Computed values

When C replacing Al (C_Al) in α-aluminum(III) oxide (charge +2, spin 1/2, about C1 symmetry, nucleus: Al with 6 O at 1.85 to 1.97 Å, 3.36 Å from the atom with the most spin) is calculated with HSE06 (remark: the isotropic part lacks core polarization), the a_iso(²⁷Al) is -5.38 MHz and the axial hyperfine coupling constant b of ²⁷Al with A∥ = a + 2b is 0.47 MHz.
We ran r²SCAN on HSE06 geometries on a vacancy of Al next to a vacancy of N in wurtzite AlN [P63mc] (charge +3, spin 3/2, about Cs symmetry, nucleus: Al with 4 N at 1.87 to 1.89 Å, 1.89 Å from the atom with the most spin, mean of 2 alike, the higher in isotropic coupling's size of 2 such) (remark: a state with opposed spins is lower; the ground state is unsure; the isotropic part lacks core polarization) and found that its a_iso(²⁷Al) is -9.76 MHz and its axial hyperfine coupling constant b of ²⁷Al with A∥ = a + 2b is 0.23 MHz.